## PbSnI4 in R-3m, no. 166, biaxial ε∥ = +1.5%, (0001) plane
optB88-vdW results
volume: 44.4 Å³/atom

## Y3Si2F in P-4m2, no. 115
PBE results
volume: 23.6 Å³/atom

## HfZr in P-3m1
PBE results
volume: 23.1 Å³/atom

## Ge9Si2C5 in Pm, at 4 GPa
GFN1-xTB (tight binding) results
volume: 16.8 Å³/atom

## Zr3Ge3N8 in R3, +2% biaxial strain in the (0001) plane
r²SCAN results
volume: 13.2 Å³/atom

## PbSn4Te5 in I4/mmm, no. 139, biaxial ε∥ = +2%, (100) plane
rSCAN results
volume: 33.8 Å³/atom

## MnCoNi2 in Pmmm, -1.5% uniaxial strain along [001]
PBE results
volume: 11.1 Å³/atom

## PdPtGeSi in Pm, no. 6
PET-OMat-S (machine-learned potential) results
volume: 16.0 Å³/atom